According to GGA-PBEsol, YSc2Rh (space group Pnma) has a density of 5.23 g/cm³, an energy above competing phases of 17 meV/atom and a states at Fermi level of 1.29 per eV per atom.
According to r²SCANh, zinc aluminate spinel has a computed least direct gap of 5.79 eV, a density of 4.65 g/cm³ and an energy above competing phases of -67 meV/atom. Experiment gives it a density of 4.607 g/cm³ (spinel, X-ray density from cell).